DFT results

compound  system  theory  remark  result
F-terminated bixbyite In2O3(111) (3.4 F nm⁻²)  ligand transfer F* + SiCl3(CH3) → Cl* + SiFCl2(CH3), which hands Cl to a top In atom (originally bonded to 3 O and 3 F), surface area of 1.78 nm² per cell  transition-state theory on r2SCAN+rVV10  this method missed its lab check on barriers; the reagent may bind far more strongly at the surface's O  log10 of the rate constant (s⁻¹) from the adsorbed state at 150 °C 2.0; log10 of the rate constant (s⁻¹) from the adsorbed state at 250 °C 3.8; log10 of the rate constant (s⁻¹) from the adsorbed state at 350 °C 5.0
α-cristobalite SiO2(101) surface with 4.9 single silanol groups/nm²  reaction O-SiHMe(OEt)* + H2O → O-SiHMe(OH)* + EtOH (co-reactant's ligand exchange; following O-H* + SiHMe(OEt)2 → O-SiHMe(OEt)* + EtOH; the grafted Si is bonded to one O of the surface), in-plane supercell area of 1.63 nm²  transition-state theory on HSE06-D3(BJ)//r2SCAN+rVV10 with a ωB97M-V cluster correction  r2SCAN+rVV10 missed its lab check on barriers; a higher saddle may lie on the way  log10 of the rate constant (s⁻¹) for reaction from the adsorbed state at 300 °C 0.0; log10 of the rate constant (s⁻¹) for reaction from the adsorbed state at 400 °C 1.7
β-Si3N4(0001) with 6.0 NH2 and 6.0 NH per nm²  reaction N-Ti(NMe2)3* + NH3 + NH3 → N-Ti(NH2)(NMe2)2* + HNMe2 + NH3 (co-reactant's ligand exchange; following N-H* + Ti(NMe2)4 → N-Ti(NMe2)3* + HNMe2; the grafted Ti is bonded to one NH of the surface), 1.50 nm² cell  transition-state theory on HSE06-D3(BJ)//r2SCAN+rVV10  r2SCAN+rVV10 missed its lab check on barriers  log10 of the rate constant (s⁻¹) for reaction from the adsorbed state at 100 °C -0.8; log10 of the rate constant (s⁻¹) for reaction from the adsorbed state at 200 °C 1.7; log10 of the rate constant (s⁻¹) for reaction from the adsorbed state at 300 °C 3.3; log10 of the rate constant (s⁻¹) for reaction from the adsorbed state at 400 °C 4.5
clean GaP (110) facet  reaction As (adatom) + P (top layer) → As (top layer) + P (adatom) (an adatom's exchange into the top layer), A = 1.25 nm² per surface cell  transition-state theory on HSE06-D3(BJ)//r2SCAN+rVV10  not checked against measurements  common logarithm of the reaction rate constant over the barrier (s⁻¹) at T = 400 °C 6.0; common logarithm of the reaction rate constant over the barrier (s⁻¹) at T = 550 °C 7.3; common logarithm of the reaction rate constant over the barrier (s⁻¹) at T = 700 °C 8.1
hydroxylated α-Al2O3(0001) with 15.3 bridging OH per nm²  reaction O-H* + O-Al(NMe2)2* → (O)2Al(NMe2)* + HNMe2 (later ligand exchange; following O-H* + Al(NMe2)3 → O-Al(NMe2)2* + HNMe2; the grafted Al is bonded to one O and one OH of the surface), in-plane supercell area of 1.37 nm²  transition-state theory on r2SCAN+rVV10  this method missed its lab check on barriers; the products lie above the transition state  log₁₀ of the barrier-crossing rate constant (s⁻¹) starting from the initial state at 100 °C 8.8; log₁₀ of the barrier-crossing rate constant (s⁻¹) starting from the initial state at 200 °C 9.6; log₁₀ of the barrier-crossing rate constant (s⁻¹) starting from the initial state at 300 °C 10.1; log₁₀ of the barrier-crossing rate constant (s⁻¹) starting from the initial state at 400 °C 10.4
otherwise bare Si(001)-2×1 surface with rebonded SB-type steps  reaction SiCl3* → SiCl2* + Cl* (decomposition of an adsorbed fragment; the group's Cl moves to a surface Si atom that is two bonds from its site, and its Si atom bonds to a surface Si atom that is bonded to its site) at two neighbouring rebonded atoms at a step's foot (Si-SiCl3 and Si-Cl), A = 4.73 nm² per surface cell  transition-state theory on RPBE//r2SCAN+rVV10  r2SCAN+rVV10 missed its lab check on barriers; a bare dimer is flat rather than buckled in some state; its electronic state is in doubt; the steps were kept buckled, though a level form with spins is lower in some methods  common logarithm of the reaction rate constant over the barrier (s⁻¹) at T = 400 °C 8.2; common logarithm of the reaction rate constant over the barrier (s⁻¹) at T = 600 °C 9.4; common logarithm of the reaction rate constant over the barrier (s⁻¹) at T = 800 °C 10.1; common logarithm of the reaction rate constant over the barrier (s⁻¹) at T = 1000 °C 10.6
adsorbate-free Si(001)-(2×1) strained biaxially by +1.5% in the surface plane  reaction Pb (adatom) + Si (top layer) → Pb (top layer) + Si (adatom) (an adatom's exchange into the top layer), A = 2.44 nm² per surface cell  transition-state theory on RPBE//r2SCAN+rVV10  not checked against measurements; a bare dimer is flat rather than buckled in some state; a structure isn't fully relaxed; its electronic state is in doubt; on this stretched face a flat dimer may be lower  common logarithm of the reaction rate constant over the barrier (s⁻¹) at T = 400 °C 0.0; common logarithm of the reaction rate constant over the barrier (s⁻¹) at T = 600 °C 3.0; common logarithm of the reaction rate constant over the barrier (s⁻¹) at T = 800 °C 4.9; common logarithm of the reaction rate constant over the barrier (s⁻¹) at T = 1000 °C 6.3
hydroxylated m-HfO2(-111) (2.3 terminal OH nm⁻², 2.3 bridging OH nm⁻²)  reaction O-H* + Mn(iPr-amd)2 → O-Mn(iPr-amd)* + HiPr-amd (first ligand exchange; iPr-amd = N,N'-diisopropylacetamidinato), A = 1.31 nm² per surface cell  transition-state theory on HSE06-D3(BJ)//r2SCAN+rVV10  r2SCAN+rVV10 missed its lab check on barriers; a barrierless path may exist; crowded by its periodic images; the products lie above the transition state  log10 of the rate constant in s⁻¹ from the adsorbed state at 100 °C 8.8; log10 of the rate constant in s⁻¹ from the adsorbed state at 200 °C 9.7; log10 of the rate constant in s⁻¹ from the adsorbed state at 300 °C 10.2; log10 of the rate constant in s⁻¹ from the adsorbed state at 400 °C 10.6
otherwise clean (110)-oriented GaAs surface  reaction Ga(C2H5)2* → GaC2H5* + H* + C2H4(g) (β-hydride elimination; the group's β H atom goes to a surface Ga atom that is three or more bonds from its site) at two bonded surface atoms (Ga-H and As-Ga(C2H5)2), A = 1.35 nm² per surface cell  transition-state theory on ωB97M-V//r2SCAN+rVV10  not checked against measurements  common logarithm of the reaction rate constant over the barrier (s⁻¹) at T = 400 °C 1.7; common logarithm of the reaction rate constant over the barrier (s⁻¹) at T = 550 °C 3.7; common logarithm of the reaction rate constant over the barrier (s⁻¹) at T = 700 °C 5.1
bare InP(110)  etch step Br2(g) → Br (on 1 In) + Br (on 1 P) (Br2 breaking its Br-Br bond), 1.47 nm² cell  transition-state theory on r2SCAN+rVV10  not checked against measurements; the saddle may be that of another motion  log10 of the rate constant (s⁻¹) from the adsorbed state at 25 °C 10.7; log10 of the rate constant (s⁻¹) from the adsorbed state at 250 °C 11.4; log10 of the rate constant (s⁻¹) from the adsorbed state at 600 °C 11.7
otherwise clean Ge(111)-2×2 with adatoms  reaction Br* + H* → HBr(g) (recombinative desorption) at an adatom and the nearest rest atom (Ge-Br and Sn-H), 1.66 nm² cell  transition-state theory on HSE06-D3(BJ)//r2SCAN+rVV10  r2SCAN+rVV10 missed its lab check on barriers; the products lie above the transition state  common logarithm of the reaction rate constant over the barrier (s⁻¹) at T = 300 °C 3.7; common logarithm of the reaction rate constant over the barrier (s⁻¹) at T = 400 °C 5.1; common logarithm of the reaction rate constant over the barrier (s⁻¹) at T = 500 °C 6.1
clean wurtzite ZnO(10-10) surface  reaction SiCl3* → SiCl2* + Cl* (further dissociation; following Si2Cl6 → SiCl3* + SiCl3*; the grafted Si is bonded to one O of the surface; SiCl3 = trichlorosilyl), A = 1.34 nm² per surface cell  transition-state theory on RPBE//r2SCAN+rVV10  not checked against measurements  common logarithm of the reaction rate constant over the barrier (s⁻¹) at T = 100 °C 7.3; common logarithm of the reaction rate constant over the barrier (s⁻¹) at T = 200 °C 8.4; common logarithm of the reaction rate constant over the barrier (s⁻¹) at T = 300 °C 9.1; common logarithm of the reaction rate constant over the barrier (s⁻¹) at T = 400 °C 9.6